At the rev-vdW-DF2 level, the band of the bend of OH bonded to Si and Y (one mode per cell) at the reacting site before the step Y-O-H* + HfCl4 → Y-O-HfCl3* + HCl (earlier: YCp3 binds at O-H and loses Cp as CpH, then H2O replaces the grafted group's Cp with OH, releasing CpH (twice)) on α-cristobalite SiO2(101) with 4.9 single silanols per nm² (1.6 nm² cell) (remark: such values missed their lab check in r2SCAN+rVV10; one OH had gained or lost an atom beforehand, which the equation doesn't show) shows a harmonic vibrational wavenumber ν̃ of 911 cm^-1. At the rev-vdW-DF2 level, the band of the bend of CH bonded to two C and Ru (mixed with the C-C stretch of CH bonded to two C and Ru; the 2nd highest in wavenumber of 7 such; 2 modes per cell) at the reacting site after the step RuCp2 → Ru(C5H5)* + C5H5* on bare Ru(0001) (1.0 nm² cell) (remark: such values missed their lab check in r2SCAN+rVV10; the product may have lower forms) shows an intensity-weighted average harmonic wavenumber of 1329 cm^-1. According to r2SCAN+rVV10, the band of the C-C stretch of CH3 bonded to C (mixed with the O-C stretch of CH bonded to two C and O; the lower in wavenumber of 2 such; one mode per cell) at the reacting site before the step O-AlMe(OiPr)* + H2O → O-Al(OH)(OiPr)* + CH4 (earlier: AlMe2(OiPr) monomer binds at O-H and loses Me as CH4) on amorphous InGaZnO4 with a surface OH density of 6.9 nm⁻² (A_cell = 1.2 nm²) (remark: such values missed their lab check in r2SCAN+rVV10; one small patch, and a learned potential made the glass) has a harmonic vibrational wavenumber ν̃ of 840 cm^-1 and an ω_harm (D in place of H) of 729 cm^-1. According to r2SCAN+rVV10, the band of the bend of OH bonded to two Hf (the highest in wavenumber of 5 such; one mode per cell) at the reacting site after the step O-H* + O-HfCl3* → (O)2HfCl2* + HCl (earlier: HfCl4 binds at O-H and loses Cl as HCl) on amorphous HfO2 with a surface OH density of 6.7 nm⁻² (A_cell = 1.2 nm²) (remark: such values missed their lab check in r2SCAN+rVV10; one small patch, and a learned potential made the glass; the product may have lower forms) has a harmonic vibrational wavenumber ν̃ of 925 cm^-1 and an ω_harm (D in place of H) of 708 cm^-1. According to r2SCAN+rVV10, the band of the rock of CH3 bonded to Si (the 3rd highest in wavenumber of 4 such; one mode per cell) at the reacting site after the step N-H* + SiMe3(NMe2) → N-SiMe3* + HNMe2 on amorphous Si3N4 with 4.3 NH2 and 4.3 NH per nm² (1.2 nm² cell) (remark: such values missed their lab check in r2SCAN+rVV10; one small patch, and a learned potential made the glass; the product may have lower forms) has a harmonic vibrational wavenumber ν̃ of 756 cm^-1 and an ω_harm (D in place of H) of 607 cm^-1.